[optB88-vdW//rev-vdW-DF2] AlFI2 adsorbate on Al3Ta(110), Al-terminated (remark: the same calculation in rev-vdW-DF2 missed its lab check): adsorption energy E_ads (negative = bound) = -2.63 eV, E_form using solid Al and HF, HI and H2 gases as references = -5.94 eV
[r2SCAN+rVV10//rev-vdW-DF2] the reaction Al(N(CH3)2)I2* → Al(N(CH3)2)I* + I* on Al-terminated θ-CuAl2(001) (remark: this method puts whole depositions too far uphill): reaction energy for separately adsorbed reactants and products = -0.20 eV
[harmonic transition-state theory on optB88-vdW//rev-vdW-DF2] reaction Ru(C2H5)Cp(CO)2* + O* → Ru(C2H4)Cp(CO)2* + OH* on Ru(10-15) (remark: the same calculation in rev-vdW-DF2 missed its lab check on barriers): log10 k_fwd (s⁻¹ per site, unit coverages) at 200 °C = -9.3, log10 k_fwd (s⁻¹ per site, unit coverages) at 300 °C = -5.5, log10 k_fwd (s⁻¹ per site, unit coverages) at 400 °C = -2.9, 300 °C reverse rate constant per site at unit coverages, log10(k/s⁻¹) = -14.5
[r2SCAN meta-GGA] oxygen interstitial (O_i) in amorphous In-Zn oxide with In:Zn = 2:1, site that at defect charge 0 hosts a peroxo group, with two O–In bonds of 2.17 and 2.18 Å from one O and two of 2.14 and 2.26 Å from the other (remark: a learned potential made the glass; not checked against measurements, and a related check on crystals missed; one site in one model): E(0/2-) - E_VBM = 0.47 eV
[transition-state theory with Eckart tunneling on PW6B95-D3(BJ)//ωB97X-D3(BJ)] gas-phase protolysis CoCp(CO)2 + HCOOH → Co(HCOO)(CO)2 + CpH (remark: the same calculation in ωB97M-V missed its lab check on rates; needs a change of spin, so may be far slower): log10 of the high-pressure-limit rate constant (cm³ molecule⁻¹ s⁻¹) for the triplet pathway at 100 °C = -22.6, log10 of the high-pressure-limit rate constant (cm³ molecule⁻¹ s⁻¹) for the triplet pathway at 200 °C = -20.7, log10 of the high-pressure-limit rate constant (cm³ molecule⁻¹ s⁻¹) for the triplet pathway at 300 °C = -19.4, log10 of the high-pressure-limit rate constant (cm³ molecule⁻¹ s⁻¹) for the triplet pathway at 400 °C = -18.5
[r2SCAN meta-GGA] melt-quenched amorphous InGaZnO4 (quench rate 3 K/ps), In atom (neighbours O at 2.04, 2.11, 2.16 and 2.24 Å; H at 1.78 Å; nearest metal In at 3.09 Å; 1.78 Å from the defect) at interstitial H (charge -1; as H on metal; nearest metals In at 1.8 Å, Ga at 1.9 Å, Ga at 2.5 Å, Ga at 2.8 Å and In at 3.8 Å) (remark: such values missed their lab check, which had only other elements; a learned potential made the glass; usually not the lowest form at this charge; includes a lasting rearrangement of the glass): ¹¹⁵In nuclear quadrupole coupling constant (C_Q) = 206 MHz, η (EFG) = 0.54
[r2SCAN+rVV10] bare cobalt(0001), reaction Ru(EtCp)(NC4H4) → C11H12NRu* + H* (by C-H scission; Ru(EtCp)(NC4H4) = (ethylcyclopentadienyl)(pyrrolyl)ruthenium), 0.84 nm² supercell (remark: crowded by its periodic images): dTS(C–H) of the bond cleaved in the reaction = 1.69 Å, lower bound on the imaginary frequency along the reaction coordinate at the transition state = 982 1/cm
[r2SCAN meta-GGA] interstitial O2 in a-InGaZnO with In:Ga:Zn = 2:1:2, site next to a void, relaxing at q = 0 to triplet O2 with one O–Zn bond of 2.44 Å and no metal bond on the other O (remark: a learned potential made the glass; not checked against measurements, and a related check on crystals missed; one site in one model; includes a lasting rearrangement of the glass; in a larger cell the conduction band may take its electrons): E_CBM - E(1-/2-) = -0.05 eV
[r2SCAN+rVV10] HCl on hydroxylated α-Al2O3 (0001) with 5.1 on-top OH and 5.1 bridging OH groups per nm², undissociated, 0.73 molecules/nm² (remark: not checked against measurements; at best metastable, as a reacted form is lower in r2SCAN+rVV10): adsorption energy (negative if bound) = -0.23 eV
[ωB97M-V//r2SCAN+rVV10] ZrCl4/a-SiO2 with 4.1 surface Si-CH3 groups per nm², coverage 0.69 per nm², reacted: split into ZrCl3 (on O) and Cl (on Si), 1 Zr-Cl bond opened (remark: not checked against measurements; one small patch, and a learned potential made the glass; other products may be lower): adsorption energy with surface reaction, referenced to the gas-phase molecule (exothermic negative) = -1.42 eV
[r2SCAN+rVV10//rev-vdW-DF2] dissociation of adsorbed RhF into adsorbed Rh and F on Rh(111) with 15.9 preadsorbed Si atoms per nm², surface cell area 1.01 nm² (remark: this method puts whole depositions too far uphill; the slab's lower magnetic state isn't used): reaction energy for separately adsorbed reactants and products = -0.81 eV
[rev-vdW-DF2] H atom adsorbed on Mo(110) at a CH3 precoverage of 7.1 nm⁻², surface cell area 1.12 nm²: net QTAIM charge on the adsorbate = -0.44 e, ΔΦ (after minus before adsorption) = 0.00 eV, highest-frequency harmonic mode of the adsorbate = 1277 1/cm
[r2SCAN+rVV10] Ag single atom + V_S(top) in free-standing 1T-HfS2 monolayer, at the site where it settles coming from above: Ag Bader charge = -0.38 e, closest Ag–Hf distance = 2.90 Å
[RPBE + dilute-defect thermodynamics with r2SCAN vibrations] ZrSi [Cmcm], Si_i, most stable open-site configuration found, dumbbells excluded (remark: not checked against measurements): log10 of the equilibrium defect concentration per lattice site at 400 °C in the stoichiometric crystal = -30.1, base-10 logarithm of the equilibrium number of defects per lattice site at 400 °C in off-stoichiometric material with 0.2 at.% excess silicon = -21.7, base-10 logarithm of the equilibrium number of defects per lattice site at 400 °C in off-stoichiometric material with 0.2 at.% excess zirconium = -43.0
[DFT (PBEsol)] sulfur diffusion along the Σ5 (210)[001] symmetric tilt grain boundary in fcc copper (remark: the same calculation in r2SCAN missed its lab check): migration energy of the substitutional sulfur–copper vacancy complex along [001] = 0.57 eV, migration energy of the substitutional sulfur–copper vacancy complex along [1-20] = 0.98 eV, activation energy for migration of the S interstitial or interstitialcy along [001] = 0.52 eV, activation energy for migration of the S interstitial or interstitialcy along [1-20] = 0.96 eV
[scalar-relativistic ωB97M-V] single gas-phase pair of neutral Zn and Re atoms, lowest-energy state found, with respect to the isolated atoms (remark: not checked against measurements; lacks spin-orbit coupling, which matters here): interaction energy at a separation of 1.6 Å = 12.99 eV, interaction energy at a separation of 1.8 Å = 6.084 eV, interaction energy at a separation of 2 Å = 2.926 eV, interaction energy at a separation of 2.2 Å = 1.283 eV, interaction energy at a separation of 2.4 Å = 0.535 eV, interaction energy at a separation of 2.6 Å = 0.190 eV
[r2SCAN+rVV10] free-standing Hf0.5Zr0.5O2 slab (parent phase: tetragonal P42/nmc, orientation: (110), cation layers: 6), orientation referred to a 3.6 Å × 3.6 Å × 5.2 Å cell, cation planes alternately Hf and Zr, peroxide formed by adding 2 O per 26 Å² to each face (remark: not checked against measurements; it may have no barrier to the lower form; only metastable; the k-mesh can miss a band edge): energy from the valence band maximum to the vacuum level (average of both surfaces) = 8.04 eV, electron affinity averaged over both surfaces = 4.81 eV, calculated Eg (counting any surface states) = 3.22 eV
[r2SCAN meta-GGA] amorphous indium-gallium oxide (1:2 In:Ga), O atom (bonded to 2 In and 1 Ga; 3.13 Å from the defect) at interstitial H (charge -1; as a hydroxyl; nearest metals Ga at 2.4 Å, In at 2.5 Å, In at 2.8 Å, Ga at 2.9 Å and Ga at 3.0 Å) (remark: such values missed their lab check; a learned potential made the glass; it may ionize in a larger cell; metals trap two of the electrons, and in HSE06 such forms are almost never as stable as charge +1): ¹⁷O QCC (C_Q) = 5.14 MHz, η (EFG) = 0.44
[DLPNO-CCSD(T)/CBS//B3LYP-D4 plus ωB97M-V/SMD solvation] the aqueous cleavage of the Si-Sn bond of SiH2(OH)-SnH3 (a cluster model of SiGeSn) by water, 3 further explicit waters, in pure water, direct path with no adduct (remark: this method missed its lab check): reactant-complex free energy at 25 °C, referenced to the free reactants = 18.6 kJ/mol, Gibbs free energy ΔG of transition state 1 (where Si–O forms, Si–Sn breaks and H is transferred) relative to the reactants at infinite separation at 25 °C = 65.3 kJ/mol, ΔG(separated reactants → intermediate) at 25 °C, with the bond cleaved and a new substituent on the central atom = 35.7 kJ/mol, free energy of the hydrogen-transfer transition state TS2 with respect to the isolated reactants at 25 °C = 41.5 kJ/mol, ΔGPC relative to isolated reactants (T = 25 °C) = -65.6 kJ/mol
[r2SCAN + Boltzmann transport] hcp Ru(10-11) with a thin melt-quenched SiO2 overlayer, coverage 40 atoms/nm², average of 2 configurations, top two substrate layers 0.34 Å apart as cut, 105 Å² surface cell (remark: this method missed its lab check; a learned potential made the layer): non-specularity 1 − p of electron scattering (0 if specular) = 0.850, (ρ_film − ρ0)·t/2 for a thick film with two identical surfaces, averaged over current directions = 7.66 μΩ cm nm, dρ/d(1/t) per surface in the thick-film limit, J ∥ [1-210] = 7.48 μΩ cm nm, dρ/d(1/t) per surface in the thick-film limit, J ∥ [10-1-2] = 7.83 μΩ cm nm
[dielectric-dependent range-separated hybrid r2SCAN] P_S–V_S complex with both defects in the same S plane of free-standing monolayer 2H-MoS2 (remark: such values missed their lab check): E(1+/0) - E_VBM = 0.12 eV, E_CBM - E(1+/0) = 2.63 eV, absolute (+1/0) transition level (vacuum level = 0) = -6.54 eV, E(0/1-) - E_VBM = 1.12 eV, E_CBM - E(0/1-) = 1.63 eV, absolute (0/-1) transition level (vacuum level = 0) = -5.54 eV
[ωB97M-V//ωB97X-D3(BJ)] e + GeHBr → H + GeBr+ + 2e (dissociative ionization, gas phase) (remark: not checked against measurements): thermodynamic threshold energy at 0 K = 10.01 eV
[transition-state theory with Eckart tunneling on PBE0-D3(BJ)//ωB97X-D3(BJ)] vapor-phase ligand metathesis of SiCl(CH3)3 with AlH3 giving SiH(CH3)3 and AlH2Cl (remark: not checked against measurements): log10 of the high-pressure-limit rate constant (cm³ molecule⁻¹ s⁻¹) at 100 °C = -14.1, log10 of the high-pressure-limit rate constant (cm³ molecule⁻¹ s⁻¹) at 200 °C = -14.0, log10 of the high-pressure-limit rate constant (cm³ molecule⁻¹ s⁻¹) at 300 °C = -13.9, log10 of the high-pressure-limit rate constant (cm³ molecule⁻¹ s⁻¹) at 400 °C = -13.9
[r2SCAN+rVV10] Hf0.5Zr0.5O2 + 6.25 at.% Ge (cation basis), orthorhombic Pbca, antipolar, epitaxially strained to the (111) plane of the polar phase at -1% biaxial strain, in its own lowest-energy orientation, single Hf15Zr15Ge2O64 SQS (remark: not checked against measurements): short lattice constant of the pseudocubic cell = 4.995 Å, median of the three pseudocubic lattice parameters = 5.034 Å, max(apc, bpc, cpc) = 5.219 Å